First-principles data

Within HSE, Sb on Te's site in Ga2Te3 (space group Cc) (site 4a at 0.17 0.08 0.39) is found to have a (0/−1) acceptor level above the valence band of 0.03 eV and a (0/−1) acceptor level below the conduction band of 1.32 eV.